{"formula": "NbTaC₂", "sg": "P3m1", "xc": "r²SCAN", "DOS near E_F (about ±0.4 eV) [states/eV per atom]": 0.389}
{"formula": "KNaThCl6", "sg": "Cm", "xc": "PBEsol", "E_form [eV atom⁻¹]": -2.06}
{"formula": "KYHfTiO6", "sg": "F-43m", "case": "at 8 GPa", "xc": "r²SCAN", "effective mass of electrons [m_0]": 0.53}
{"formula": "Pu₃Cd", "sg": "P4mm", "xc": "HSE06", "DOS near E_F (about ±0.4 eV) [states/eV per atom]": 0.737, "maximum site-projected spin moment [μB]": 4.441}
{"formula": "Ti₆ZnSn", "sg": "P4/mmm", "xc": "PET-MAD-S 1.6 (machine-learned potential)", "shear modulus (VRH average) [GPa]": 32.55, "Young's modulus (Voigt–Reuss–Hill average) [GPa]": 87.52, "second-order elastic constant C11 [GPa]": 153.0, "second-order elastic constant C12 [GPa]": 53.06, "second-order elastic constant C13 [GPa]": 83.96, "second-order elastic constant C33 [GPa]": 101.8}
{"formula": "C40 TiSi₂", "case": "biaxial ε_∥ = +2%, (101̄0) plane", "xc": "PBEsol", "DOS near E_F (about ±0.2 eV) [states/eV per atom]": 0.415, "E_strain [meV per atom]": 12.95, "mean biaxial stress (tension positive) [GPa]": 7.478}
{"formula": "alpha-UH₂O₄", "case": "biaxial ε_∥ = +1%, (100) plane", "xc": "PBEsol", "static dielectric constant κ": 10.6}
{"formula": "NbAl₃", "sg": "Pmm2", "xc": "LDA", "reflectance at 589 nm [%]": 56.91, "index of refraction at 589 nm": 4.844, "optical constant k at λ = 589 nm": 3.289, "index of refraction at 193 nm": 0.754, "optical constant k at λ = 193 nm": 2.833}
{"formula": "Ba₆GaBiSb", "sg": "P6̄", "xc": "r²SCAN", "mean atomic volume [Å³ per atom]": 42.9}
{"formula": "Co₃Ni₄", "sg": "I4/mmm", "case": "+1.6% axial strain in the [001] direction", "xc": "PBEsol", "DOS near E_F (about ±0.2 eV) [states/eV per atom]": 1.092, "spin polarization around the Fermi energy [%]": -71.57, "maximum site-projected spin moment [μB]": 1.666, "E_strain [meV per atom]": 1.559, "uniaxial stress (tension positive) [GPa]": 3.365}
{"formula": "Ca₂Ta₃O₈", "sg": "C2/m", "xc": "LDA", "DOS near E_F (about ±0.4 eV) [states/eV per atom]": 0.258}
{"formula": "cubic SrSnO₃", "sg": "Pm3̄m", "case": "+3% biaxial (111) strain at constant perpendicular cell length", "xc": "r²SCAN", "effective mass of electrons [m_0]": 0.19}